Calculated properties

DFT (r2SCAN) gives tetragonal Sr$_{2}$MgAu$_{3}$Al$_{4}$ in P-4m2 a unit-cell parameter a of 4.441 angstrom and a lattice constant c of 11.05 angstrom.